DFT results

| crystal | case | functional | ionization energy [eV] |
|---|---|---|---|
| alpha-cristobalite GeO2 | (1 0 1) facet, O-terminated, with O and Ge beneath, from the bulk band edges | DFT (r2SCAN) | 8.73 |